Simulation summary

revPBE predicts that WSiC2 in P63mc has a density of states N(E) averaged over approximately E_F ± 0.2 eV of 0.455 states/eV per atom.